{"formula": "Mo2Ho2C3", "sg": "C2/m", "xc": "r²SCAN", "TCR at 300 K [% per K]": 0.45, "volume resistivity at 77 K [μΩ cm]": 6.8, "300 K resistivity of a 8 nm line along the most conductive of the three axes [μΩ cm]": 99, "current-weighted electron mean free path at 300 K [nm]": 4.7, "Drude scattering time τ at 300 K [fs]": 11, "Wiedemann–Franz electronic thermal conductivity at 300 K [W m⁻¹ K⁻¹]": 11}
{"formula": "Pd5Y3", "sg": "Cmcm", "xc": "r²SCAN", "TCR at 300 K [% per K]": 0.35, "volume resistivity at 77 K [μΩ cm]": 4.4, "300 K resistivity of a 8 nm line along the most conductive of the three axes [μΩ cm]": 40, "current-weighted electron mean free path at 300 K [nm]": 11, "Drude scattering time τ at 300 K [fs]": 19, "Wiedemann–Franz electronic thermal conductivity at 300 K [W m⁻¹ K⁻¹]": 34}
{"formula": "CuNi2Ti", "sg": "Pmmn", "xc": "r²SCAN", "TCR at 300 K [% per K]": 0.38, "volume resistivity at 77 K [μΩ cm]": 1.7, "300 K resistivity of a 8 nm line along the most conductive of the three axes [μΩ cm]": 22, "current-weighted electron mean free path at 300 K [nm]": 9.2, "Drude scattering time τ at 300 K [fs]": 19, "Wiedemann–Franz electronic thermal conductivity at 300 K [W m⁻¹ K⁻¹]": 52}
{"formula": "Ga4Ni4Ca3", "sg": "I-43m", "xc": "r²SCAN", "TCR at 300 K [% per K]": 0.36, "volume resistivity at 77 K [μΩ cm]": 5.4, "current-weighted electron mean free path at 300 K [nm]": 6.9, "Drude scattering time τ at 300 K [fs]": 16, "Wiedemann–Franz electronic thermal conductivity at 300 K [W m⁻¹ K⁻¹]": 21, "plasma energy ħω_p [eV]": 2.9}